r²SCAN+rVV10 run on Sb2B4O8(C2O4) in P21/c, #14 finished: calculated E_g^dir = 3.39 eV
DFT-r2SCAN run on RbFeTe2 in I-4m2, #119 finished: mass per unit volume = 4.86 g/cm3, E_hull (compound itself excluded from the hull) = 83 meV/atom, crystal binding energy relative to isolated atoms = 3.06 eV/atom